First-principles data

Formula & Space group & Case & Method & Total magnetic moment per atom [μB/atom] \\
\hline
rhombohedral Co$_{3}$Ge$_{2}$S$_{2}$ & R$\bar{3}$m & +4.5% shear strain between [0001] and [1-100] & DFT (LDA) & 0.07 \\
rhombohedral NiRhF$_{6}$ & R$\bar{3}$ & on the lattice of GeRhF6 & DFT-PBEsol & 0.37 \\
tetragonal Sc$_{4}$ZrFe$_{5}$ & P4/mmm & at 4 GPa & DFT-PBEsol & 0.21 \\
rhombohedral WRuCoAl$_{9}$ & R3 & - & DFT-PBEsol & 0.10 \\